Calculated properties

Zr-Rh-Li compound ZrRh2Li [P4/mmm], +1.2% shear strain between [110] and [001] by TPSS → density of states within about 0.2 eV of the Fermi level 0.459 states/eV per atom, mean Fermi velocity 5.031 10⁵ m/s, energy relative to the unstrained cell 0.489 meV/atom, shear stress 0.873 GPa
strontium gold arsenide (SrAuAs) [P-6m2] by vdW-DF-cx → density of states within about 0.2 eV of the Fermi level 0.157 states/eV per atom